{"compound": "AlB2N3", "space_group": "Fmm2, No. 42", "method": "PBE+rVV10L", "remark": "doubtful: it includes the strain energy of another functional's geometry", "ΔHf [eV atom⁻¹]": -0.94}
{"compound": "ZnSnCl6", "space_group": "R-3", "method": "WC", "remark": "doubtful: it includes the strain energy of another functional's geometry", "ΔHf [eV atom⁻¹]": -0.96}
{"compound": "ordered NbAs0.25P0.75", "space_group": "C2, No. 5", "method": "SevenNet-0 (machine-learned potential)", "ΔHf [eV atom⁻¹]": -0.87}
{"compound": "Al6CoCu4Ni", "space_group": "P2/m, No. 10", "method": "GGA-PBEsol", "ΔHf [eV atom⁻¹]": -0.26}
{"compound": "In2Pd8Se", "space_group": "P4/mmm, No. 123", "method": "DFT-LDA", "ΔHf [eV atom⁻¹]": -0.43}
{"compound": "CLi2Se3", "space_group": "C2/m, No. 12", "method": "GGA-PBE", "ΔHf [eV atom⁻¹]": -0.18}
{"compound": "AlCoGa", "space_group": "F-43m, No. 216", "method": "GGA-PBE", "ΔHf [eV atom⁻¹]": -0.18}
{"compound": "ordered Mg0.75Zn0.25S", "space_group": "P-6m2, No. 187", "method": "GGA-PBEsol", "ΔHf [eV atom⁻¹]": -1.20}
{"compound": "Sr2SnTiO6", "space_group": "P4/mmm", "system": "started as P4/mmm", "method": "SevenNet-l3i5 (machine-learned potential)", "ΔHf [eV atom⁻¹]": -2.66}
{"compound": "Sr2OBr2", "space_group": "Cmmm", "method": "r2SCAN meta-GGA", "ΔHf [eV atom⁻¹]": -2.58}
{"compound": "BiKO2", "space_group": "P6_3/mmc, No. 194", "method": "GGA-PBE", "ΔHf [eV atom⁻¹]": -1.06}
{"compound": "ordered Hf0.5Zr0.5O2", "space_group": "C2/m, No. 12", "method": "r2SCAN meta-GGA", "remark": "doubtful: it includes the strain energy of another functional's geometry", "ΔHf [eV atom⁻¹]": -3.74}
{"compound": "CGeTa2", "space_group": "Immm, No. 71", "method": "r2SCAN meta-GGA", "ΔHf [eV atom⁻¹]": -0.20}
{"compound": "S3SeTe2Zn6", "space_group": "P3m1, No. 156", "method": "PET-OMat-S (machine-learned potential)", "ΔHf [eV atom⁻¹]": -0.62}
{"compound": "ordered Ta0.5Nb0.5Si2", "space_group": "P2, No. 3", "method": "GGA-PBEsol", "ΔHf [eV atom⁻¹]": -0.62}
{"compound": "GeSiTiZr", "space_group": "Pm, No. 6", "method": "PET-OMat-S (machine-learned potential)", "ΔHf [eV atom⁻¹]": -0.74}
{"compound": "Mn6CoHgO12", "space_group": "R-3", "method": "PBE+U", "ΔHf [eV atom⁻¹]": -1.71}
{"compound": "Au7NaO4", "space_group": "C2/m, No. 12", "method": "GGA-PBE", "ΔHf [eV atom⁻¹]": -0.17}
{"compound": "HfO6Pb2Zr", "space_group": "P4/mmm, No. 123", "method": "optB88-vdW", "remark": "doubtful: it includes the strain energy of another functional's geometry", "ΔHf [eV atom⁻¹]": -2.80}
{"compound": "Hf3MoSi4", "space_group": "Pm, No. 6", "method": "MACE-MPA-0 (machine-learned potential)", "ΔHf [eV atom⁻¹]": -0.65}
{"compound": "sodalite-type Al6Ca4O12S", "space_group": "I-43m, No. 217", "method": "SevenNet-l3i5+D3(BJ) (machine-learned potential)", "ΔHf [eV atom⁻¹]": -3.03}
{"compound": "AlCsO4Si", "space_group": "Pnc2, No. 30", "method": "GGA-PBEsol", "ΔHf [eV atom⁻¹]": -2.77}
{"compound": "BPt3", "space_group": "Pnma, No. 62", "method": "GGA-PBEsol", "ΔHf [eV atom⁻¹]": -0.18}
{"compound": "BiNbO6Sr2", "space_group": "P4/mmm, No. 123", "method": "GGA-PBE", "ΔHf [eV atom⁻¹]": -2.28}
{"compound": "ordered Hg0.25Zn0.75Se", "space_group": "P3m1, No. 156", "method": "PBE+D3", "ΔHf [eV atom⁻¹]": -0.56}
{"compound": "normal spinel Fe2O4Ti", "measured": "formation enthalpy -1493.8 kJ/mol (ulvöspinel, 298.15 K)", "method": "GGA-PBEsol", "ΔHf [eV atom⁻¹]": -1.86}
{"compound": "TaSiC2", "space_group": "P3m1", "method": "GGA-PBE", "ΔHf [eV atom⁻¹]": 0.07}
{"compound": "CdZnSeTe", "space_group": "P3m1", "method": "GGA-PBEsol", "ΔHf [eV atom⁻¹]": -0.49}
{"compound": "Ge2K2PSb", "space_group": "P3m1, No. 156", "method": "PET-MAD-S 1.6 (machine-learned potential)", "ΔHf [eV atom⁻¹]": -0.34}
{"compound": "Cs2PtAuF6", "space_group": "Fm-3m", "method": "GGA-PBEsol", "remark": "doubtful: it includes the strain energy of another functional's geometry", "ΔHf [eV atom⁻¹]": -1.87}
{"compound": "TaReS3Se", "space_group": "P3m1", "method": "rSCAN", "remark": "doubtful: it includes the strain energy of another functional's geometry", "ΔHf [eV atom⁻¹]": -0.70}
{"compound": "ordered SnSe1.5Te0.5", "space_group": "P3m1, No. 156", "method": "r2SCAN+rVV10", "remark": "doubtful: it includes the strain energy of another functional's geometry", "ΔHf [eV atom⁻¹]": -0.12}